- Zr4NO (I41md), -3% uniaxial strain along [001]: MACE-MPA-0 (machine-learned potential) volume 16.2 Å³/atom
- GaCrVC (P3m1), P3m1 ordering, 33% unlike pairs: MACE-MPA-0 (machine-learned potential) volume 11.7 Å³/atom
- Mg3CdHfO6 (R3m): DFT-PBEsol volume 13.1 Å³/atom
- L10 NiCo (P4/mmm), initially P4/mmm: MEAM (force field) volume 11.0 Å³/atom